{"formula": "vacancy-compensated Ba-doped Pca2₁ HfO2, Ba on 9.38% of cation sites and vacancies on 4.69% of O sites", "case": "no applied stress, Hf29Ba3O61 quasirandom supercell (one configuration), homogeneous reversal via polar-spacer layer interchange", "xc": "LDA", "remark": "not checked against measurements; a more distorted form of the stress-free polar phase is lower; includes an atom's hop to another site", "energy of the reversed state relative to the start, with the dopants left in place [meV per formula unit]": 11.3, "spontaneous polarization (half the charge switched along c) [μC/cm²]": 41.9}
{"formula": "bare (0001)-oriented α-Al2O3 substrate", "case": "ordered monolayer of the thiol C12H10S (R-SH → RS* + H*, R = biphenyl-4-yl, H* on a surface anion), molecular coverage 2.56 nm⁻², 1 per periodic cell", "xc": "rev-vdW-DF2", "remark": "this kind of calculation missed its lab check; such tilts were far too large", "tilt of the tails from the surface normal [degrees]": 62}
{"formula": "reaction C2H5* + O* → C2H4* + OH* on the Ni(111) surface", "xc": "harmonic transition-state theory on RPBE//rev-vdW-DF2", "log10 of the forward rate constant in s⁻¹ (200 °C, per site at unit coverages)": 2.3, "log10 of the forward rate constant in s⁻¹ (300 °C, per site at unit coverages)": 4.2, "log10 of the forward rate constant in s⁻¹ (400 °C, per site at unit coverages)": 5.5, "log10 of the backward rate constant in s⁻¹ (300 °C, per site at unit coverages)": 4.2}
{"formula": "amorphous In-Ga-Zn oxide (In:Ga:Zn = 3:1:2)", "case": "In atom (bonded to 6 O; 3.98 Å from the defect) at an O vacancy (charge 0; the missing O was bonded to 1 In, 1 Ga and 2 Zn; nearest metals Ga at 1.7 Å, Zn at 1.8 Å, Zn at 1.9 Å, In at 2.6 Å and Ga at 3.3 Å)", "xc": "LAK on r2SCAN geometries", "remark": "such values missed their lab check, which had only other elements; a learned potential made the glass", "quadrupole coupling C_Q of ¹¹⁵In [MHz]": 281}
{"formula": "symmetric [010] tilt grain boundary on the (301) plane in rutile TiO2", "xc": "PBEsol", "remark": "not checked against measurements; may depend on the cell's size", "grain boundary energy [J/m²]": 0.143}
{"formula": "O_Cu defect 1.0 Å beneath the Al-terminated (001) surface of θ-CuAl2", "case": "structural relaxation displaces oxygen from the site", "xc": "rev-vdW-DF2", "remark": "this method missed its lab check on pure metals", "substitution energy (O taken from gaseous H2O minus H2, Cu returned to solid Cu) [eV]": -1.12}
{"formula": "gas-phase dissociative electron attachment e⁻ + S(OH)(OEt) → S(OH)⁻ + OEt", "xc": "r2SCAN-D4//ωB97X-D3(BJ)", "remark": "not checked against measurements; a structure keeps a stray imaginary mode", "thermochemical threshold energy at 0 K [eV]": 1.06}
{"formula": "short-circuited Mo(110)/Hf0.5Zr0.5O2(001)/Mo(110) capacitor with a polar Pca2_1 film", "case": "8 cation planes thick, ordered alloy, bcc Mo strained to fit the film, abrupt single-domain model, polarization counted from cubic fluorite, with Nb in place of all the outermost cations and 1/2 O added for each outermost cation at its top interface, polarized toward the top interface, planes counted from the interface that the polarization points away from", "xc": "r2SCAN+rVV10", "remark": "not checked against measurements", "density of states at the Fermi level in cation plane 1 [per eV per cation]": 0.087, "density of states at the Fermi level in cation plane 2 [per eV per cation]": 0.0048, "density of states at the Fermi level in cation plane 3 [per eV per cation]": 0.00026, "density of states at the Fermi level in cation plane 4 [per eV per cation]": 2.3e-05, "density of states at the Fermi level in cation plane 5 [per eV per cation]": 6.6e-05, "density of states at the Fermi level in cation plane 6 [per eV per cation]": 0.00086}